1. SiO<sub>2</sub>(101) (α-cristobalite, single SiOH: 4.9 nm⁻²), Cl atom (in C3H9ClSbSiTe; bonded to Sb) of the adsorbed product of the step O-SbCl2* + Te(SiMe3)2 → O-SbCl(Te(SiMe3))* + SiMe3Cl (earlier: SbCl3 binds at O-H and loses Cl as HCl), coverage 0.61 per nm²: PBEsol ΔSCF on r2SCAN+rVV10 geometries (remark: its lab check passed, but had no case like this; the product may have lower forms; less sure, as electrons probably drifted into a level that the hole pulls down) Cl 2p3/2 core-level binding energy (CLBE, from the surface's pre-adsorption vacuum level, aligned to one measured peak) 204.32 eV
2. monoclinic O<sub>2</sub>Zr (space group P2<sub>1</sub>/c, no. 14), (Sc<sub>Zr</sub>–Ta<sub>Zr</sub>) defect complex, in its lowest form at each charge: DFT (r2SCAN) (remark: its two charges lie on unlike sites or axes; not checked against measurements) E(0/-) - E<sub>VBM</sub> 4.06 eV, pressure derivative of the (0/-1) level position above the valence-band maximum 15 meV/GPa, linear pressure coefficient of E<sub>CBM</sub> − ε(0/-1) -15 meV/GPa
3. 4H-CSi, Zn<sub>i</sub>, 4H polytype, neutral, 1e20 defects/cm³: PBEsol (partly with r2SCAN force constants) + T-matrix and Boltzmann transport (remark: the same calculation in r2SCAN missed its lab check; from a small supercell, whose images affect the defect strongly) average inverse phonon lifetime due to defects at 2 THz 1.4 ns⁻¹, average inverse phonon lifetime due to defects at 3 THz 74 ns⁻¹, average inverse phonon lifetime due to defects at 4 THz 200 ns⁻¹, average inverse phonon lifetime due to defects at 6 THz 120 ns⁻¹, average inverse phonon lifetime due to defects at 8 THz 120 ns⁻¹, average inverse phonon lifetime due to defects at 12 THz 97 ns⁻¹
4. non-crystalline In<sub>2</sub>O<sub>3</sub>, In atom (bonded to 4 O at 2.03 to 2.11 Å), defect-free, quenched sample 7: LAK on r2SCAN geometries (remark: such values missed their lab check, which had only other elements; a learned potential made the glass) indium-115 quadrupolar coupling C_Q -275 MHz
5. Cl transfer to the surface (SiH<sub>2</sub>Cl<sub>2</sub>* → SiH<sub>2</sub>Cl* + Cl*) on the Si-terminated Mo<sub>3</sub>Si(110) slab with a preadsorbed F layer of 14.8 atoms nm⁻², 1.35 nm² cell: r2SCAN+rVV10//rev-vdW-DF2 (remark: the same calculation in rev-vdW-DF2 missed its lab check on clean surfaces' barriers; the surface itself rearranges; the layer rearranges into a lower form than its reference; it may split as it lands; the layer has a lower arrangement that the search missed; counts from the reactant's rearranged layer; the top may be too high, as its layer is in a higher form than the reactant's; may include a further rebuilding of the surface) transition-state energy relative to the adsorbed reactant 2.23 eV
6. P21/c monoclinic phase of Hf<sub>0.5</sub>Zr<sub>0.5</sub>O<sub>2</sub> with Y dopants on 6.25% of cation sites and W co-dopants on 3.12%, stress-free, one quasi-random Zr15Hf14Y2WO64 cell: r2SCAN+rVV10 Z*(Y), mean 3.97 e, Z*(Hf), mean 5.21 e, Z*(Zr), mean 5.27 e, Z*(W), mean 6.67 e, Z*(O), mean -2.60 e
7. aqueous Ti-O scission with F⁻ as the etching species (Ti(OH)<sub>3</sub>-OTi(OH)<sub>3</sub> cluster for TiO<sub>2</sub>), 3 further explicit waters, etchant at 1 mol/L, a path on which the metal first binds the new group: ωB97M-V/C-PCM//B3LYP-D4 (remark: this method missed its lab check; the metal has fewer neighbors than in many solids, so may react far more easily than its film; the metal may hold too few waters; ωB97M-V's barriers on metals are below measured ones; forms with a further bridge, which can be much lower, were left out) log10 of the pseudo-first-order Eyring rate constant per bond in s⁻¹ at 25 °C and 1 mol/L etchant 3.9
8. H<sub>2</sub> adsorbed on the Mo(321) surface precovered with 7.2 × 10^14 Cl atoms/cm², 1.11 nm² cell: r2SCAN+rVV10//rev-vdW-DF2 (remark: the same calculation in rev-vdW-DF2 missed its lab check on clean surfaces) binding energy to the surface (negative if bound) -0.34 eV